DFT results

Calculations on Co2Al9 [P21/c] with r²SCAN+rVV10//rev-vdW-DF2 yield a heat of formation at 298 K from harmonic phonons of -0.281 eV/atom. With scalar-relativistic r²SCAN, we obtain for an isolated system of one neutral bromine atom and one neutral mercury atom (lowest-energy spin-unrestricted solution found) a ⟨S²⟩ at 0.8 Å of 0.76, a ⟨S²⟩ at 0.9 Å of 0.75, a ⟨S²⟩ at 1 Å of 0.75, a ⟨S²⟩ at 1.1 Å of 0.75, a ⟨S²⟩ at 1.2 Å of 0.75 and a ⟨S²⟩ at 1.3 Å of 0.75. With r²SCAN+rVV10//rev-vdW-DF2, we obtain for the surface reaction CNH_ads → NH_ads + C_ads at the Al-terminated (110) surface of Al3Ti (remark: the same calculation in rev-vdW-DF2 missed its lab check) an activation barrier relative to the adsorbed reactant of 0.56 eV. With ωB97M-V/C-PCM//B3LYP-D4, we obtain for the combined attack of HF(aq) and H3O⁺(aq) that cleaves the Si–N bond in silicon nitride modeled as the cluster Si(NHSiH3)F2-NHSiH3 (1 M pre-complexed etchant, +3 explicit H2O, associative route) (remark: this method missed its lab check; in ωB97M-V/SMD it lies below a neighboring minimum, so is no barrier from that side) a Gibbs free energy change from the isolated reactants to the second transition state (hydrogen transfer) at 25 °C of 40.2 kJ mol⁻¹ and a Gibbs free energy of TS4 (Si–O bond formation) relative to the separated reactants at 25 °C of -24.2 kJ mol⁻¹. Calculations on the gas-phase reaction [B(tBu)3]2 → 2 B(tBu)3 with ωB97M(2)//PBE0-D3(BJ) (remark: not checked against measurements; the dimer is a loose pair) yield an enthalpy of dissociation at 298 K of 16.7 kJ mol⁻¹. Calculations on an adlayer of C6H6 on Al-terminated γ-TiAl(110) (slab area 1.37 × 10⁻¹⁴ cm² per cell) with rev-vdW-DF2 (remark: not checked against measurements; at best metastable in rev-vdW-DF2; a forced packing, past saturation) yield an average adsorption energy per adsorbate at a coverage of 4.4 nm⁻² (negative if bound) of 1.22 eV. With optB88-vdW//r²SCAN+rVV10, we obtain for tetrakis(dimethylamido)hafnium adsorbed on a full inhibitor layer of diethyl sulfide (bound by Et2S → C2H5S* + C2H5*; 2.5 per nm²) on clean (0001) facet of Ru (1.57 nm² of surface per supercell) (remark: not checked against measurements) an adsorption energy for molecular (undissociated) adsorption, negative if favorable of -1.06 eV. With HSE06 hybrid DFT, we obtain for self-trapped holes (a peroxide at charge +2) in amorphous In-Ga-Zn oxide (In:Ga:Zn = 1:3:6) (on atoms within a few Å of an O site at the top of the valence band, originally bonded to Zn at 1.93 Å, Zn at 2.02 Å, Zn at 2.03 Å, Zn at 2.13 Å) (remark: a learned potential made the glass; not checked against measurements, and a related check on crystals missed; a single hole may be bound too weakly; one site in one model; includes a lasting rearrangement of the glass; a lower form of another sort isn't counted) a transition level ε(+/2+) measured down from the CBM of 1.20 eV, a transition level ε(0/+) measured down from the CBM of 2.13 eV, a transition level ε(+/2+) measured from the VBM of 1.44 eV and a transition level ε(0/+) measured from the VBM of 0.51 eV. With DFT (PBEsol), we obtain for the band of the bend of H bonded to Ge and Si (the lower in wavenumber of 2 such; one mode per cell) at the reacting site after the step SiH3* → SiH* + H2(g) (at two bonded surface atoms (Ge-SiH3 and Ge-H)) on otherwise H-covered Ge(110) (1.4 nm² cell) (remark: not checked against measurements; the product may have lower forms) an IIR per cell (E ⊥ surface) of 0.2 km/mol. With B3LYP-D4/C-PCM with no outer waters, we obtain for aqueous [Fe(C2H5N4)(OH)(H2O)4]³⁺ (octahedral, sextet, ligand bound by 1 ring N, protonated at ring N ×2; ligand, in any protonation state: 3-amino-1,2,4-triazole) a harmonic wavenumber of the highest-frequency mode of 3812 cm^-1. With HSE06 hybrid DFT, we obtain for Ta on Si's site in 3C-SiC [F-43m] (charge +1) (remark: from a small supercell, whose images affect the defect strongly) a Ta–C distance to the 4 nearest C neighbors of 2.01 angstrom and a Ta–C bond-stretching stiffness for each of the 4 C atoms closest to Ta of 18.1 eV/Å². With LAK, we obtain for F on O's site in a stack of amorphous HfO2 between W(110) electrodes with 6.2 more O per nm² (9.5 Å from the electrode's outer plane at interface 1, in the amorphous HfO2, at a site bonded to 4 Hf, 8.8×10¹³ per cm²) (remark: one site in one model; the charge is unsure) a q at EF of the electrode of 1 e.